{"formula": "clean m-HfO2(-111)", "case": "surface O atom (bonded to 2 Hf, and to Zr of the adsorbate; 0.1 Å above the adsorbate-free surface's top heavy atom) beside intact adsorbed ZrCp(NMe2)3, adsorbate coverage of 0.76 per nm²", "xc": "r2SCAN ΔSCF on r2SCAN+rVV10 geometries", "remark": "its lab check passed, but had no case like this", "O 1s binding energy (referenced to the vacuum level of the adsorbate-free surface, calibrated to one measured line) [eV]": 534.76, "O 1s core-level shift with respect to the substrate line [eV]": -0.72, "O 1s CLS in the initial-state approximation, relative to the substrate peak [eV]": -0.63, "final-state contribution to the O 1s core-level shift relative to the substrate peak [eV]": -0.09}
{"formula": "OSiMe3- and OH-terminated amorphous SiO2 (2.1 and 2.1 per nm², respectively)", "case": "O atom (in O2; bonded to O, and to C of the surface) of reacted O2 (turned into CH3O2 (with CH3 from the slab, on Si)), adsorbate coverage of 0.69 per nm²", "xc": "r2SCAN ΔSCF on r2SCAN+rVV10 geometries", "remark": "its lab check passed, but had no case like this; one small patch, and a learned potential made the glass; the surface is metastable, as it has a lower form; other products may be lower; less sure, as electrons probably drifted into a level that the hole pulls down", "O 1s binding energy (referenced to the vacuum level of the adsorbate-free surface, calibrated to one measured line) [eV]": 538.55, "O 1s core-level shift with respect to the substrate line [eV]": 0.96, "final-state contribution to the O 1s core-level shift relative to the substrate peak [eV]": -0.14}
{"formula": "hydroxylated monoclinic ZrO2 (-111) facet with 4.5 μ-OH groups per nm²", "case": "O atom (bonded to H and O; donating an H bond to O) of intact adsorbed H2O2, adsorbate coverage of 0.75 per nm²", "xc": "r2SCAN ΔSCF on r2SCAN+rVV10 geometries", "remark": "its lab check passed, but had no case like this; at best metastable, as a reacted form is lower; a bond of the surface opens; less sure, as electrons probably drifted into a level that the hole pulls down", "O 1s binding energy (referenced to the vacuum level of the adsorbate-free surface, calibrated to one measured line) [eV]": 537.79, "O 1s core-level shift with respect to the substrate line [eV]": 3.13, "final-state contribution to the O 1s core-level shift relative to the substrate peak [eV]": 1.37}
{"formula": "hydroxylated α-Al2O3(0001) surface with 15.3 bridging OH groups per nm²", "case": "O atom (in C6H14O3V; bonded to V; accepting an H bond from O) of the adsorbed product of the step O-H* + VO(OiPr)3 → O-VO(OiPr)2* + iPrOH, adsorbate coverage of 0.73 per nm²", "xc": "HSE06 ΔSCF on r2SCAN+rVV10 geometries", "remark": "its lab check passed, but had no case like this; the product may have lower forms; less sure, as electrons probably drifted into a level that the hole pulls down", "O 1s binding energy (referenced to the vacuum level of the adsorbate-free surface, calibrated to one measured line) [eV]": 535.37, "O 1s core-level shift with respect to the substrate line [eV]": 1.22}